Computed values

tetragonal YOI in P4/nmm, No. 129
functional: HSE06 hybrid DFT
theoretical smallest direct gap: 4.81 eV

monoclinic VO(NO₃)₃ in P2₁/c, No. 14
functional: r2SCAN+rVV10
atomic volume: 12.3 Å³/atom

cubic KTaO₃
functional: r2SCAN meta-GGA
volumetric mass density: 7.01 g/cm^3
E_hull (compound itself excluded from the hull): -87 meV per atom
E_coh: 6.37 eV/atom
experimental value: density 7.022 g/cm³ (cubic perovskite, calculated from crystal structure)

K5Ir8B8 in I4/mmm
functional: r2SCAN+rVV10
K_0: 53 GPa

orthorhombic yttrium cadmium selenide Y₂CdSe₄ in Cmc2₁, No. 36, V_Se⁰, in the selenium-rich limit
functional: r2SCAN+rVV10
formation enthalpy: 3.17 eV

tetragonal lanthanum nickel boride LaNiB in P4/nmm, No. 129
functional: r2SCAN meta-GGA
volumetric mass density: 6.25 g/cm^3
E_hull (compound itself excluded from the hull): 49 meV per atom
E_coh: 5.29 eV/atom
Fermi-level density of states: 0.54 per eV per atom

trigonal MgZnGa₂Al₂Te₂Se₆ in P3m1, No. 156
functional: r2SCAN+rVV10
volumetric mass density: 4.76 g/cm^3
E_coh: 3.54 eV/atom
Fermi-level density of states: 0.045 per eV per atom

trigonal calcium bismuth sulfide Ca₆Bi₂S₉ in P3̄1m, No. 162
functional: r2SCAN+rVV10
atomic volume: 24.3 Å³/atom